DFT results

SnSO (space group #74) by MN15 (remark: doubtful: it includes the strain energy of another functional's geometry) → enthalpy of mixing ΔH_mix from the Fd-3m end members SnS2 and SnO2 13.37 meV per atom
Sn2SO3 (space group #166) by HSE → enthalpy of mixing ΔH_mix from the Fd-3m end members SnS2 and SnO2 -1.415 meV per atom